DFT results

SbP4O12 [P21] | r2SCAN | convex hull distance ΔE_hull 73 meV/atom | cohesive energy per atom 4.96 eV atom⁻¹ | ρ 2.87 g/cm^3 | formation energy with SOC -2.005 eV atom⁻¹